gas-phase reaction Ti(OEt)4 + NH3 → Ti(NH2)(OEt)3 + EtOH | PBE0-D3(BJ) (remark: not checked against measurements) | enthalpy change of the reaction at 298 K 68.6 kJ mol⁻¹ | reaction entropy at a temperature of 298 K and a pressure of 1 bar 26 J/(mol K)